Q: What does MACE-MPA-0 (machine-learned potential) give for Sc2InGaO6 [P-6m2]?
A: The cell volume per atom is 12.4 A^3/atom.